Task: estimate the HSE06 + Boltzmann transport with a constant mean free path result for C15 RbBi$_{2}$ (cell and coordinates from the r²SCAN meta-GGA) (remark: the same calculation in r2SCAN missed its lab check; without dispersion, so weakly bound layers or chains may lie too far apart).
Answer: ordinary Hall coefficient for ω$_{cτ}$ ≪ 1 at 295 K (R$_{H}$ < 0 for electrons) -0.572 ×10⁻¹⁰ m³/C

Q: What does r²SCAN with spin–orbit coupling + Boltzmann transport with a constant relaxation time give for A15 Nb$_{3}$Bi (cell and coordinates from the r²SCAN meta-GGA) (remark: the same calculation in r2SCAN missed its lab check on Hall coefficients for a constant mean free path; the mean Hall coefficient's sign depends on the scattering that is assumed)?
A: The ordinary Hall coefficient for ω$_{cτ}$ ≪ 1 at 295 K (R$_{H}$ < 0 for electrons) is -0.049 ×10⁻¹⁰ m³/C.